{"compound": "C", "space_group": "Fd-3m", "system": "O on C's site, charge +1, spin 1/2, about C3v symmetry, nucleus: C with 4 C at 1.54 to 1.55 Å, 2.52 Å from the atom with the most spin, mean of 6 alike", "method": "hybrid DFT (HSE06)", "carbon-13 contact hyperfine coupling [MHz]": 10.3, "dipolar part of the ¹³C hyperfine interaction, (A∥ − A_iso)/2 [MHz]": 1.37, "N↑ − N↓ in the atom's Voronoi cell [electrons]": 0.009, "spin-up minus spin-down s occupation in the atom's PAW sphere [electrons]": 0.002, "Np↑ − Np↓ in the atom's PAW sphere [electrons]": 0.005}
{"compound": "gaseous MgF(OH)", "system": "name: fluoro(hydroxo)magnesium", "method": "ωB97M-V//ωB97X-D3(BJ)", "remark": "not checked against measurements", "vertical ionization potential [eV]": 11.33, "adiabatic ionisation potential (AIP) [eV]": 10.82, "EA_v [eV]": 0.07, "electron affinity E(optimized neutral) − E(optimized anion) [eV]": 0.39, "VDE of the anion [eV]": 0.97}
{"compound": "Sn_4 on α-cristobalite SiO2(101) with 4.9 F/nm²", "system": "lowest form found, unreacted with the surface", "method": "HSE06+D3(BJ)//r2SCAN+rVV10", "remark": "the same calculation in r2SCAN+rVV10 missed its lab check; the flat form isn't level", "cluster binding energy per atom vs. separated adatoms on the surface (positive = bound) [eV]": 2.05, "per-atom atomization energy of the supported cluster, to free atoms and the bare surface [eV]": 2.41, "dissociation energy into adsorbed 2-atom and 2-atom clusters [eV]": 3.77}
{"compound": "wurtzite Al0.67Sc0.33N with 2.08% Gd on the cation sublattice", "system": "stress-free, one quasi-random Al31Sc16GdN48 cell", "method": "DFT (LDA)", "remark": "not checked against measurements", "lattice constant a [angstrom]": 3.261, "lattice parameter c [angstrom]": 4.925}
{"compound": "W (110), bare", "system": "reaction Mo(NtBu)2(NMe2)2 → Mo(NtBu)2(NMe2)* + NMe2* (Mo(NtBu)2(NMe2)2 = bis(tert-butylimido)bis(dimethylamido)molybdenum) at a full inhibitor layer of aniline (bound by aniline → C6H6N* + ½ H2; 2.0 per nm²), 1.48 nm² cell", "method": "optB88-vdW//r2SCAN+rVV10", "remark": "not checked against measurements", "ΔEr for forming the adsorbed products from the non-interacting reactants [eV]": -0.18}
{"compound": "amorphous Al2O3 with 7.2 OH per nm²", "system": "reaction AcOH → OAc* + H* (by O-H scission; AcOH = acetic acid), 1.11 nm² cell, gas at 10 Pa", "method": "transition-state theory on HSE06-D3(BJ)//r2SCAN+rVV10", "remark": "r2SCAN+rVV10 missed its lab check on sticking probabilities; includes a surface proton's move; one patch of a glass that a learned potential made; the product can fall back, so it assumes a further step that takes 1 s; the slab has a lower form", "base-10 logarithm of the per-site net rate in s⁻¹ at 150 °C, assuming no competing reactions": 0.1, "base-10 logarithm of the per-site net rate in s⁻¹ at 250 °C, assuming no competing reactions": -0.6, "base-10 logarithm of the per-site net rate in s⁻¹ at 350 °C, assuming no competing reactions": -2.5, "base-10 logarithm of the per-site net rate in s⁻¹ at 450 °C, assuming no competing reactions": -4.0}
{"compound": "antipolar orthorhombic (Pbca) ZrO2 with Y on 12.5% of the cation sites and compensating vacancies on 3.12% of the O sites, with the dopants filling adjacent cation planes in turn, normal to the polar phase's c axis", "system": "stress-free, Zr28Y4O62 cell", "method": "r2SCAN+rVV10", "minimum pseudocubic lattice parameter [angstrom]": 5.089, "intermediate pseudocubic lattice parameter [angstrom]": 5.144, "length of the longest pseudocubic cell edge [angstrom]": 5.246}
{"compound": "La-Cu-In compound La2Cu2In", "space_group": "P4/mbm", "system": "r2SCAN structure", "method": "HSE06 + Boltzmann transport with a constant mean free path", "remark": "the same calculation in r2SCAN missed its lab check; the mean Hall coefficient's sign depends on the scattering that is assumed", "initial slope dρ_H/dB of the ordinary Hall resistivity for B ∥ a at 295 K (negative if electron-like) [×10⁻¹⁰ m³/C]": 0.275, "low-field ordinary Hall coefficient RH at 295 K for B ∥ c [×10⁻¹⁰ m³/C]": 5.05, "directionally averaged low-field Hall coefficient R0 at T = 295 K [×10⁻¹⁰ m³/C]": 1.87}
{"compound": "Mo(110) with half a monolayer of O adsorbed at three-fold hollows in a (2×1) pattern", "system": "C atom (in CH3O3S; bonded to 3 H and S) of reacted MeSO3H (split into CH3O3S (on Mo) and H (on O)), coverage 0.89 per nm²", "method": "RPBE ΔSCF on r2SCAN+rVV10 geometries", "remark": "its lab check passed, but had no case like this; other products may be lower; the hole is probably overscreened in this small cell", "C 1s BE (vs. EF, one-point calibration to experiment) [eV]": 286.19}
{"compound": "hydrogen interstitial close to the amorphous HfO2/amorphous InGa3Zn2O8 interface", "system": "3.4 Å into the amorphous HfO2 from interface 2, bonded to 1 O at charge +1, bonded to 2 Hf at charge -1", "method": "hybrid DFT (HSE06)", "remark": "one site in one model; a metastable level; this method missed its lab check", "0/-1 trap level above the valence band edge of amorphous InGa3Zn2O8 [eV]": 2.03, "(0/-1) charge transition level below the CBM of amorphous InGa3Zn2O8 [eV]": 0.83, "0/-1 trap level above the valence band edge of amorphous HfO2 [eV]": 1.94, "(0/-1) charge transition level below the CBM of amorphous HfO2 [eV]": 3.61}
{"compound": "elementary step AlH(CH3)* + * → AlH* + CH3* on Al-terminated Al3Ta(110)", "method": "optB88-vdW//rev-vdW-DF2", "remark": "the same calculation in rev-vdW-DF2 missed its lab check", "reaction barrier measured from the adsorbed reactant [eV]": 0.80}
{"compound": "an adlayer of MeCp on Hf/N-terminated HfN(100)", "system": "1.03 nm² cell", "method": "rev-vdW-DF2", "remark": "not checked against measurements", "average formation energy per adsorbate at a coverage of 1.0 nm⁻², relative to gas-phase CH4 and H2 [eV]": 4.56, "average formation energy per adsorbate at a coverage of 1.9 nm⁻², relative to gas-phase CH4 and H2 [eV]": 4.49}
{"compound": "atomic H coadsorbed with 11.8 preadsorbed F atoms per nm² on Ru(0001)", "system": "1.02 nm² cell", "method": "r2SCAN+rVV10//rev-vdW-DF2", "remark": "the same calculation in rev-vdW-DF2 missed its lab check on clean surfaces", "E_f [reference species: H2(g)] [eV]": 0.13, "change in adsorbate binding energy from the clean surface (positive = weakened, negative = strengthened) [eV]": 0.86}
{"compound": "electron-impact cracking of SnFBr3 gas to SnFBr2⁺ + Br + 2e⁻", "method": "CCSD(T)//ωB97X-D3(BJ)", "remark": "not checked against measurements", "thermodynamic energy threshold E_thr at 0 K [eV]": 11.67}
{"compound": "polar orthorhombic ZrO2 (space group 29) with cation-site Ba at 3.12% and compensating O vacancies on 1.56% of the O sublattice", "system": "clamped to the polar phase's (001) plane at +3% biaxial strain, in its own lowest orientation, one quasi-random Zr31BaO63 cell", "method": "HSE06 on r2SCAN+rVV10 geometries", "remark": "not checked against measurements", "theoretical E_gap (counting any defect levels) [eV]": 5.3}
{"compound": "Si dangling bond (backed by three O) with added F near the interface of SiO2 on Si(001)", "system": "3.1 Å into the amorphous SiO2 from interface 1", "method": "hybrid DFT (HSE06)", "remark": "one site in one model; shallow levels aren't counted; a lower structure may be missing", "charge state of lowest formation energy over the whole Si band gap [e]": 0.00}
{"compound": "gas-phase dissociative ionization e⁻ + ZrEt4 → ZrEt3⁺ (rearranged) + C2H5 + 2 e⁻", "method": "B2GP-PLYP-D3(BJ)//ωB97X-D3(BJ)", "remark": "not checked against measurements", "thermodynamic energy threshold E_thr at 0 K [eV]": 7.87}
{"compound": "Ir(111), with a quarter layer of O in fcc hollows (2×2)", "system": "reaction RuCp2 → C10H9Ru* + H* (dissociative adsorption), 1.02 nm² cell", "method": "r2SCAN+rVV10", "change in zero-point energy from the separated reactants to the product [eV]": -0.14}
{"compound": "an SnS-type monolayer of GeSe", "system": "at +2% strain along the armchair axis with the other axis held, in a form with no polar shift, on the polar form's lattice", "method": "DFT-PBEsol", "remark": "not checked against measurements", "energy measured from that of the polar phase [meV per 4-atom cell]": 59.24}
{"compound": "Al on Ti's site in a stack of amorphous HfO2 and amorphous SiO2 between TiN(001) electrodes with 1.7 more O per nm²", "system": "in the electrode's outer plane at interface 1 (with the amorphous HfO2), at a site bonded to 5 N + 1 O, 8.6×10¹³ per cm²", "method": "LAK", "remark": "one site in one model; not checked against measurements", "ΔHf at the electrode Fermi level vs. fcc Al and hcp Ti [eV]": 1.41}
{"compound": "gaseous Fe(acac)", "system": "name: (acetylacetonato)iron", "method": "ωB97M-V//ωB97X-D3(BJ)", "remark": "a ground state's spin is unsure", "ΔE_elec (quartet − sextet) [eV]": -0.03}
{"compound": "Cu2O(100) with 5.6 bridging OH per nm² (a model of copper's native oxide), carrying the product of Mo(CO)6 → Mo(CO)5* + CO", "system": "reaction Mo(CO)5* + H2 → Mo(CO)4(H2)* + CO, 1.43 nm² cell", "method": "rev-vdW-DF2//r2SCAN+rVV10", "remark": "not checked against measurements; a lower path may exist; the ligand could probably leave far faster unaided", "activation barrier from the adsorbed state [eV]": 1.23, "transition-state energy relative to the separated reactants [eV]": 1.15}
{"compound": "a-In-Zn-O (cation ratio In:Zn = 1:2)", "system": "O atom (bonded to 2 In and 3 Zn; 2.81 Å from the defect) at interstitial H (charge -1; as H on metal; nearest metals Zn at 1.5 Å, In at 2.2 Å, Zn at 2.5 Å, In at 2.6 Å and Zn at 2.8 Å)", "method": "LAK on r2SCAN geometries", "remark": "such values missed their lab check; a learned potential made the glass; usually not the lowest form at this charge; includes a lasting rearrangement of the glass", "nuclear quadrupole coupling constant C_Q of ¹⁷O [MHz]": 2.53}
{"compound": "4H-CSi", "system": "Hf atom occupying a C lattice site, 4H polytype, hexagonal (h) C site, neutral, Hf relaxed off the site, like an interstitial beside a vacancy, 1e20 defects/cm³, averaged over directions", "method": "PBEsol (partly with r2SCAN force constants) + T-matrix and Boltzmann transport", "remark": "the same calculation in r2SCAN missed its lab check; from a small supercell, whose images affect the defect strongly; rough, as it relaxed to another structure than r2SCAN's; that move may be an artifact of one k-point; rough, as its distortion may be an artifact of one k-point", "phonon thermal conductivity at 300 K with mean free paths limited to 20 nm by boundary scattering [W/m-K]": 20.1, "phonon thermal conductivity at 300 K with mean free paths limited to 100 nm by boundary scattering [W/m-K]": 34.7, "phonon thermal conductivity at 300 K with mean free paths limited to 1000 nm by boundary scattering [W/m-K]": 45.6}